Computed values

r2SCAN+rVV10 predicts that the (100) surface of Zr3Si2 (space group P4/mbm) has an electron work function of 3.71 eV.
r2SCAN meta-GGA predicts that the (001) facet of LiCuP (space group #129) has an electron work function of 3.89 eV.
r2SCAN meta-GGA predicts that the (0001) facet of Fe<sub>3</sub>GeTe<sub>2</sub> (space group #194) has an electron work function of 4.61 eV.
DFT (PBEsol) gives the (201) facet of tetragonal Ta (space group #136) an electron work function of 4.04 eV. Experimentally, Ta (Im-3m) has a work function of 4.15 eV (one particular crystal face).
r2SCAN+rVV10 predicts that the (10-10) facet of Pt<sub>2</sub>Sn<sub>3</sub> (space group #194) has an electron work function of 4.59 eV.
r2SCAN meta-GGA gives the (30-31) facet of YMgAl (space group #189) an electron work function of 3.71 eV.
r2SCAN meta-GGA gives the (114) surface of TaPd12In3 (space group P4/mmm) an electron work function of 4.76 eV.
DFT-LDA gives the (001) facet of CaB<sub>4</sub> (space group #127) an electron work function of 3.08 eV.
r2SCAN meta-GGA gives the (101) surface of Ti5Ru6Al (space group Immm) an electron work function of 3.99 eV.
r2SCAN meta-GGA gives the (001) surface of CeScSi (space group I4/mmm) an electron work function of 2.21 eV.
r2SCAN+rVV10 predicts that the (0001) surface of Ti2AsPo2 (space group R-3m) has an electron work function of 4.56 eV.
r2SCAN meta-GGA predicts that the (013) facet of ZrCoCu (space group #74) has an electron work function of 3.97 eV.
r2SCAN meta-GGA gives the (132) facet of ZrPd<sub>6</sub>Au<sub>5</sub> (space group #65) an electron work function of 4.91 eV.
r2SCAN meta-GGA predicts that the (0001) facet of Hf<sub>3</sub>Zr<sub>2</sub>Ge<sub>3</sub> (space group #193) has an electron work function of 3.30 eV.
optB86b-vdW predicts that the (001) facet of TiTaSe<sub>4</sub> (space group #10) has an electron work function of 5.13 eV.
r2SCAN meta-GGA predicts that the (101) facet of Ti<sub>4</sub>TaAl<sub>3</sub> (space group #140) has an electron work function of 3.99 eV.
r2SCAN meta-GGA gives the (2-1-13) facet of Zr<sub>6</sub>ON (space group #148) an electron work function of 3.72 eV.
r2SCAN meta-GGA gives the (10-14) facet of ZrNb<sub>2</sub>Fe<sub>9</sub> (space group #166) an electron work function of 3.93 eV.
r2SCAN meta-GGA predicts that the (10-1) surface of ScZr5N6 (space group C2/m) has an electron work function of 2.03 eV.
r2SCAN meta-GGA gives the (150) facet of YNiGa<sub>4</sub> (space group #63) (spin polarisation off) an electron work function of 4.16 eV.
DFT (PBEsol) predicts that the (10-10) facet of Ta<sub>5</sub>Si<sub>3</sub>N (space group #193) has an electron work function of 4.80 eV.
r2SCAN meta-GGA predicts that the (111) surface of Ti2Rh6B (space group Fm-3m) has an electron work function of 5.20 eV.
r2SCAN+rVV10 gives the (105) facet of Dy<sub>3</sub>Sb<sub>2</sub>Te (space group #71) an electron work function of 3.44 eV.
rev-vdW-DF2 gives the (0001) facet of 1T-NbTe<sub>2</sub> an electron work function of 4.85 eV.
r2SCAN meta-GGA predicts that the (10-10) facet of Ti<sub>2</sub>SiC MAX phase has an electron work function of 4.11 eV.
DFT (PBEsol) predicts that the (001) facet of Nb<sub>3</sub>Cu<sub>2</sub> (space group #139) has an electron work function of 4.68 eV.
r2SCAN meta-GGA gives the (10-13) facet of Zr<sub>5</sub>N<sub>4</sub> (space group #164) an electron work function of 2.83 eV.
r2SCAN meta-GGA gives the (101) surface of TaCo4Al3 (space group I4/mmm) an electron work function of 4.52 eV.
r2SCAN+rVV10 gives the (201) facet of CuAu-type NbIr an electron work function of 4.42 eV.
r2SCAN meta-GGA predicts that the (114) surface of Sr2Pd2Pt2P3 (space group I-4m2) has an electron work function of 3.76 eV.
RPBE gives the (001) facet of Pd<sub>3</sub>Bi<sub>2</sub>S<sub>2</sub> (space group #12) an electron work function of 4.44 eV.
r2SCAN meta-GGA predicts that the (170) facet of PdIn<sub>3</sub> (space group #63) has an electron work function of 4.25 eV.